Computed values

Ge2HI (P3m1) was studied in HSE06 hybrid DFT, where its calculated minimum direct band gap equals 0.78 eV and its bandgap calculated with spin–orbit coupling (SOC) equals 0.51 eV.